Computed values

crystal; system; functional; remark; result
amorphous indium gallium zinc oxide with an atomic ratio of In:Ga:Zn = 1:1:4; O atom (neighbours Zn at 1.97 Å (which has 4 O), Ga at 1.98 Å (5 O), Zn at 2.01 Å (4 O), Zn at 2.05 Å (4 O)), quenched, defect-free, sample ID 2, 1 eV broadening applied, energy calibrant: measured ZnO peak; r2SCAN with a full core hole; "such values missed their lab check; a learned potential made the glass"; "O K-edge absorption onset at a cross section of 0.25 Mb 532.16 eV; normalized first moment of the O K-edge XAS spectrum over 528–548 eV 538.72 eV; O K-edge XANES peak energy (peak 1 of 3) 534.5 eV; position of the 2nd of 3 oxygen K-edge absorption peaks 537.8 eV; E_peak (O K-edge absorption, peak 3 of 3) 540.2 eV"
amorphous In-Ga-Zn oxide (In:Ga:Zn = 10:1:1); O atom (neighbours In at 2.11 Å (which has 5 O), In at 2.25 Å (6 O), In at 2.25 Å (5 O), In at 2.30 Å (5 O)), defect-free, quenched sample 4, 1 eV broadening, energy scale calibrated to ZnO's measured peak; r2SCAN with half a core hole; "such values missed their lab check; a learned potential made the glass"; "O K-edge absorption onset at a cross section of 0.25 Mb 531.18 eV; normalized first moment of the O K-edge XAS spectrum over 528–548 eV 538.08 eV; O K-edge XANES peak energy (peak 1 of 2) 533.1 eV; position of the 2nd of 2 oxygen K-edge absorption peaks 537.8 eV"
amorphous InGaZnO4; O atom (neighbours Ga at 1.86 Å (which has 4 O), Zn at 1.93 Å (4 O), In at 2.11 Å (5 O)), quenched, defect-free, sample ID 8, 1 eV broadening applied, energy calibrant: measured ZnO peak; LAK with a full core hole on r2SCAN geometries; "such values missed their lab check; a learned potential made the glass"; "O K-edge absorption onset at a cross section of 0.25 Mb 531.45 eV; normalized first moment of the O K-edge XAS spectrum over 528–548 eV 538.90 eV; O K-edge XANES peak energy (peak 1 of 3) 532.8 eV; position of the 2nd of 3 oxygen K-edge absorption peaks 536.0 eV; E_peak (O K-edge absorption, peak 3 of 3) 545.7 eV"
amorphous indium gallium zinc oxide with an atomic ratio of In:Ga:Zn = 1:2:1; "O atom (neighbours Ga at 1.81 Å (which has 4 O), Ga at 1.92 Å (5 O), In at 2.19 Å (6 O); 1.67 Å from the defect) at an O vacancy (charge +2; the missing O was bonded to 3 Ga; nearest metals Ga at 2.0 Å, Ga at 2.1 Å, Ga at 2.2 Å, Zn at 2.7 Å and Zn at 3.1 Å), smeared by 1 eV, energy axis anchored to the peak position measured for ZnO"; r2SCAN with half a core hole; "such values missed their lab check; a learned potential made the glass"; "O K-edge absorption onset at a cross section of 0.25 Mb 532.43 eV; normalized first moment of the O K-edge XAS spectrum over 528–548 eV 538.90 eV; O K-edge XANES peak energy (peak 1 of 4) 534.5 eV; position of the 2nd of 4 oxygen K-edge absorption peaks 540.1 eV; E_peak (O K-edge absorption, peak 3 of 4) 542.8 eV; energy of the 4th of 4 peaks in the oxygen K-edge X-ray absorption spectrum 547.3 eV"
amorphous InZnO_x (In/Zn = 1/1); O atom (neighbours Zn at 1.95 Å (which has 4 O), Zn at 1.97 Å (5 O), Zn at 2.16 Å (5 O), In at 2.17 Å (6 O)), quenched, defect-free, sample ID 3, 1 eV broadening applied, energy calibrant: measured ZnO peak; LAK with a full core hole on r2SCAN geometries; "such values missed their lab check; a learned potential made the glass"; "O K-edge absorption onset at a cross section of 0.25 Mb 531.35 eV; normalized first moment of the O K-edge XAS spectrum over 528–548 eV 538.51 eV; O K-edge XANES peak energy (peak 1 of 3) 533.7 eV; position of the 2nd of 3 oxygen K-edge absorption peaks 538.2 eV; E_peak (O K-edge absorption, peak 3 of 3) 541.0 eV"
amorphous indium gallium zinc oxide with an atomic ratio of In:Ga:Zn = 4:1:1; O atom (neighbours Ga at 1.79 Å (which has 4 O), Zn at 1.90 Å (4 O), In at 2.06 Å (6 O)), quenched, defect-free, sample ID 1, 1 eV broadening applied, energy calibrant: measured ZnO peak; LAK with a full core hole on r2SCAN geometries; "such values missed their lab check; a learned potential made the glass"; "O K-edge absorption onset at a cross section of 0.25 Mb 532.46 eV; normalized first moment of the O K-edge XAS spectrum over 528–548 eV 538.77 eV; O K-edge XANES peak energy (peak 1 of 3) 534.2 eV; position of the 2nd of 3 oxygen K-edge absorption peaks 539.0 eV; E_peak (O K-edge absorption, peak 3 of 3) 543.6 eV"
amorphous In-Ga oxide (In:Ga = 1:1); O atom (neighbours In at 2.12 Å (which has 5 O), In at 2.17 Å (6 O), In at 2.20 Å (6 O), In at 2.30 Å (6 O)), defect-free, quenched sample 3, 1 eV broadening, energy scale calibrated to ZnO's measured peak; LAK with a full core hole on r2SCAN geometries; "such values missed their lab check; a learned potential made the glass"; "O K-edge absorption onset at a cross section of 0.25 Mb 531.86 eV; normalized first moment of the O K-edge XAS spectrum over 528–548 eV 538.14 eV; O K-edge XANES peak energy (peak 1 of 3) 533.2 eV; position of the 2nd of 3 oxygen K-edge absorption peaks 536.1 eV; E_peak (O K-edge absorption, peak 3 of 3) 538.7 eV"
amorphous indium gallium zinc oxide with an atomic ratio of In:Ga:Zn = 3:1:1; "O atom (neighbours Ga at 1.80 Å (which has 4 O), In at 2.06 Å (4 O), Zn at 2.06 Å (5 O); 3.22 Å from the defect) at an O vacancy (charge 0; the missing O was bonded to 3 In and 1 Ga; nearest metals Ga at 1.6 Å, In at 1.8 Å, In at 2.4 Å, In at 2.7 Å and In at 3.4 Å), smeared by 1 eV, energy axis anchored to the peak position measured for ZnO"; LAK with a full core hole on r2SCAN geometries; "such values missed their lab check; a learned potential made the glass"; "O K-edge absorption onset at a cross section of 0.25 Mb 531.52 eV; normalized first moment of the O K-edge XAS spectrum over 528–548 eV 538.62 eV; O K-edge XANES peak energy (peak 1 of 4) 533.7 eV; position of the 2nd of 4 oxygen K-edge absorption peaks 535.0 eV; E_peak (O K-edge absorption, peak 3 of 4) 540.3 eV; energy of the 4th of 4 peaks in the oxygen K-edge X-ray absorption spectrum 542.8 eV"
amorphous indium gallium zinc oxide with an atomic ratio of In:Ga:Zn = 2:1:2; hydroxyl's O at interstitial H (charge +1); r2SCAN with a full core hole; "such values missed their lab check; a learned potential made the glass; some sites aren't minima in HSE06; some sites include a lasting rearrangement of the glass"; "mean O K-edge absorption onset over 14 sites (cross-section threshold 0.25 Mb, 1 eV broadening, calibrated to the measured ZnO peak) 533.40 eV; min E_onset of the O K edge (14 sites, σ_abs = 0.25 Mb, broadening 1 eV, aligned to exp. ZnO peak) 532.63 eV; O K-edge XAS leading-edge position at a cross section of 0.25 Mb, maximum over 14 absorbing sites, with 1 eV broadening and energies calibrated to the measured ZnO peak 534.46 eV; O K-edge onset std. dev. (1σ, 14 sites) 0.55 eV; ⟨E_onset⟩ of O K-edge XAS over the 3 sites bound to 2 In and 1 Zn (σ = 0.25 Mb, 1 eV smearing, energy scale set by the measured ZnO peak) 532.90 eV; ⟨E_onset⟩ of O K-edge XAS over the 3 sites bound to 1 In and 1 Zn (σ = 0.25 Mb, 1 eV smearing, energy scale set by the measured ZnO peak) 533.37 eV"
amorphous InZnO_x (In/Zn = 1/3); O atom (neighbours Zn at 1.90 Å (which has 4 O), In at 2.12 Å (5 O), Zn at 2.17 Å (5 O), In at 2.18 Å (6 O)), quenched, defect-free, sample ID 3, 1 eV broadening applied, energy calibrant: measured ZnO peak; r2SCAN with half a core hole; "such values missed their lab check; a learned potential made the glass"; "O K-edge absorption onset at a cross section of 0.25 Mb 531.62 eV; normalized first moment of the O K-edge XAS spectrum over 528–548 eV 538.63 eV; O K-edge XANES peak energy (peak 1 of 4) 534.1 eV; position of the 2nd of 4 oxygen K-edge absorption peaks 538.4 eV; E_peak (O K-edge absorption, peak 3 of 4) 541.7 eV; energy of the 4th of 4 peaks in the oxygen K-edge X-ray absorption spectrum 547.5 eV"
amorphous Ga2O3; "O atom (of a hydroxyl; neighbours Ga at 1.90 Å (which has 5 O), Ga at 2.01 Å (6 O); H at 0.969 Å; 0.97 Å from the defect) at interstitial H (charge +1; as a hydroxyl; nearest metals Ga at 2.3 Å, Ga at 2.6 Å, Ga at 2.7 Å, Ga at 2.8 Å and Ga at 2.9 Å), 1 eV broadening, energy scale calibrated to ZnO's measured peak"; r2SCAN with half a core hole; "such values missed their lab check; a learned potential made the glass; includes a lasting rearrangement of the glass"; "O K-edge absorption onset at a cross section of 0.25 Mb 534.59 eV; normalized first moment of the O K-edge XAS spectrum over 528–548 eV 540.50 eV; O K-edge XANES peak energy (peak 1 of 2) 537.2 eV; position of the 2nd of 2 oxygen K-edge absorption peaks 541.9 eV"
amorphous indium gallium zinc oxide with an atomic ratio of In:Ga:Zn = 3:1:2; O atom (neighbours Ga at 1.81 Å (which has 4 O), Zn at 1.87 Å (4 O), In at 2.27 Å (6 O)), quenched configuration 3, free of defects, after an energy-lowering rearrangement, broadening width 1 eV, measured ZnO peak used as the energy calibration standard; r2SCAN with half a core hole; "such values missed their lab check; a learned potential made the glass"; "O K-edge absorption onset at a cross section of 0.25 Mb 531.84 eV; normalized first moment of the O K-edge XAS spectrum over 528–548 eV 539.10 eV; O K-edge XANES peak energy (peak 1 of 3) 533.5 eV; position of the 2nd of 3 oxygen K-edge absorption peaks 536.6 eV; E_peak (O K-edge absorption, peak 3 of 3) 543.9 eV"